Calculated properties

Task: estimate the rev-vdW-DF2 result for the band of the antisymmetric B-Cl stretch of Cl bonded to B (one mode per cell) at the reacting site after the step Si-H* + BCl3 → Si-BCl2* + HCl on Si(100)-(2×1) with the dangling bond of each dimer atom saturated by H (supercell cross-section 1.2 nm²) (remark: the product may have lower forms).
Answer: harmonic frequency ω 860 cm^-1

Task: estimate the r²SCAN+rVV10 result for the band of the O-H stretch of OH bonded to Si (2 modes per cell) at the reacting site before the step O-H* + SiMe2(NMe2)2 → O-SiMe(NMe2)2* + CH4 on α-cristobalite SiO2(101) surface with 4.9 single silanol groups per nm² (supercell cross-section 1.6 nm²) (remark: such values missed their lab check in r2SCAN+rVV10).
Answer: intensity-weighted average harmonic wavenumber 3773 cm^-1, anharmonic wavenumber ν̃_anh (Morse approximation) 3582 cm^-1 and ω_harm (D in place of H) 2748 cm^-1